Q: What does r2SCAN+rVV10 give for a substrate-free HfO2 film 6 cation layers thick, cut parallel to the (001) plane of the tetragonal P42/nmc crystal (orientation given for a 3.6 × 3.6 × 5.2 Å bulk cell, each surface carrying 4 adsorbed H2O per 25 Å²) (remark: not checked against measurements; the bare film is only metastable; it may have no barrier to the lower form; some molecules are loosely bound and turn easily; sensitive to the arrangement of H; only metastable)?
A: The change in ionization potential relative to the bare film (from the bulk VBM, averaged over both surfaces) is -0.77 eV.

Q: What does r2SCAN+rVV10 give for a Pca2_1 ZrO2 (011) slab in vacuum (8 cation layers) (polar along c, each face carrying 2 H2O per 38 Å² surface cell) (remark: not checked against measurements; the bare film is only metastable; it may have no barrier to the lower form; sensitive to the arrangement of H; only metastable)?
A: The change in ionization potential relative to the bare film (from the bulk VBM, averaged over both surfaces) is -0.30 eV.

Q: What does one-shot HSE06 on r2SCAN+rVV10 orbitals and geometries give for a substrate-free Hf0.5Zr0.5O2 film 6 cation layers thick, cut parallel to the (101) plane of the tetragonal P42/nmc crystal (cations ordered in alternating Hf and Zr planes, 2 H2O added to each face of the 45 Å² surface cell, Miller indices for a 3.6 × 3.6 × 5.2 Å cell) (remark: not checked against measurements; sensitive to the arrangement of H)?
A: The change in ionization potential relative to the bare film (from the bulk VBM, averaged over both surfaces) is -0.46 eV.